DFT results

At the r2SCAN+rVV10 level, SnO2Se2Cl8 (space group C2/c) shows a Sn 5s orbital occupancy per atom of 0.9, an occupied Sn 5s band centre relative to the VBM of -7.72 eV, a Sn 5p orbital occupancy per atom of 1.0, an occupied Sn 5p band centre relative to the VBM of -3.32 eV, an O 2p orbital occupancy per atom of 4.8 and an occupied O 2p band centre relative to the VBM of -2.94 eV.
According to DFT (r2SCAN), PtAgAu2 (space group Cmmm) has a Pt 5d orbital occupancy per atom of 9.2, an occupied Pt 5d band center relative to the Fermi level of -2.56 eV, an Ag 4d orbital occupancy per atom of 9.9, an occupied Ag 4d band center relative to the Fermi level of -4.60 eV, an Au 5d orbital occupancy per atom of 9.7 and an occupied Au 5d band center relative to the Fermi level of -4.27 eV.
At the r2SCAN+rVV10 level, Ba2ZnSb (space group Amm2) shows a Ba 5p orbital occupancy per atom of 6.0, an occupied Ba 5p band center relative to the Fermi level of -14.35 eV, a Zn 3d orbital occupancy per atom of 10, an occupied Zn 3d band center relative to the Fermi level of -7.32 eV, a Sb 5s orbital occupancy per atom of 1.8 and an occupied Sb 5s band center relative to the Fermi level of -9.27 eV.
According to r2SCAN+rVV10, the rubidium lead yttrium chloride RbPb2YCl8 (space group P2/m) has a Cl 3p orbital occupancy per atom of 5.5 and an occupied Cl 3p band centre relative to the VBM of -1.67 eV.
According to DFT (r2SCAN), Rh2Zn3Sn2 (space group P63/mmc) has a Sn 5p orbital occupancy per atom of 2.8 and an occupied Sn 5p band center relative to the Fermi level of -3.25 eV.
According to DFT (r2SCAN), Hf3Co2Rh (space group P4/mmm) has a Hf 5d orbital occupancy per atom of 3.1, an occupied Hf 5d band center relative to the Fermi level of -2.84 eV, a Co 3d orbital occupancy per atom of 7.7, an occupied Co 3d band center relative to the Fermi level of -2.65 eV, a Rh 4d orbital occupancy per atom of 8.3 and an occupied Rh 4d band center relative to the Fermi level of -3.48 eV.
According to DFT (r2SCAN), the ytterbium nickel silicide YbNi2Si2 (space group I4/mmm) has an Yb 5d orbital occupancy per atom of 2.2, an occupied Yb 5d band center relative to the Fermi level of -4.09 eV, an Yb 4f orbital occupancy per atom of 13.6, an occupied Yb 4f band center relative to the Fermi level of -0.67 eV, a Ni 3d orbital occupancy per atom of 8.9 and an occupied Ni 3d band center relative to the Fermi level of -2.41 eV.
At the DFT (r2SCAN) level, the Ca-Ga-Sn compound Ca5Ga2Sn (space group I4/mcm) shows a Sn 5p orbital occupancy per atom of 4.3 and an occupied Sn 5p band center relative to the Fermi level of -1.54 eV.
According to r2SCAN+rVV10, the nickel vanadium selenide NiVSe4 (space group P2/m) has a Ni 3d orbital occupancy per atom of 8.6, an occupied Ni 3d band center relative to the Fermi level of -2.78 eV, a V 3d orbital occupancy per atom of 3.7, an occupied V 3d band center relative to the Fermi level of -2.11 eV, a Se 4p orbital occupancy per atom of 4.4 and an occupied Se 4p band center relative to the Fermi level of -3.12 eV.
At the r2SCAN+rVV10 level, the sodium lead yttrium bromide NaPbYBr6 (space group P-31c) shows a Pb 6s orbital occupancy per atom of 2.0, an occupied Pb 6s band centre relative to the VBM of -6.42 eV, a Pb 6p orbital occupancy per atom of 1.3, an Y 4d orbital occupancy per atom of 1.7, a Br 4p orbital occupancy per atom of 5.5 and an occupied Br 4p band centre relative to the VBM of -1.54 eV.
According to r2SCAN+rVV10, the lanthanum tin nitride La5Sn2N2 (space group P4/mmm) has a Sn 5p orbital occupancy per atom of 3.1, an occupied Sn 5p band center relative to the Fermi level of -1.49 eV, a N 2p orbital occupancy per atom of 3.9 and an occupied N 2p band center relative to the Fermi level of -2.82 eV.
According to DFT (r2SCAN), Mg5Pd4In4 (space group I4/m) has a Pd 4d orbital occupancy per atom of 9.5, an occupied Pd 4d band center relative to the Fermi level of -3.45 eV, an In 5s orbital occupancy per atom of 1.4, an occupied In 5s band center relative to the Fermi level of -5.69 eV, an In 5p orbital occupancy per atom of 2.4 and an occupied In 5p band center relative to the Fermi level of -2.99 eV.
According to r2SCAN+rVV10, the lead europium sulfide Pb2EuS3 (space group P-3m1) has a S 3p orbital occupancy per atom of 4.7 and an occupied S 3p band center relative to the Fermi level of -3.89 eV.
At the DFT (r2SCAN) level, the Ni-Pt-Cu compound Ni4PtCu4 (space group I4/mmm) shows a Ni 3d orbital occupancy per atom of 8.9, an occupied Ni 3d band center relative to the Fermi level of -1.64 eV, a Pt 5d orbital occupancy per atom of 9.1, an occupied Pt 5d band center relative to the Fermi level of -3.69 eV, a Cu 3d orbital occupancy per atom of 9.8 and an occupied Cu 3d band center relative to the Fermi level of -2.86 eV.
At the DFT (r2SCAN) level, PtGeTe (space group Pca21) shows a Pt 5d orbital occupancy per atom of 8.9, an occupied Pt 5d band centre relative to the VBM of -3.83 eV, a Ge 4s orbital occupancy per atom of 1.6, an occupied Ge 4s band centre relative to the VBM of -8.35 eV, a Ge 4p orbital occupancy per atom of 2.6 and an occupied Ge 4p band centre relative to the VBM of -3.41 eV.
At the r2SCAN+rVV10 level, LiBr3 (space group R-3m) shows a Br 4p orbital occupancy per atom of 5.2 and an occupied Br 4p band centre relative to the VBM of -2.16 eV.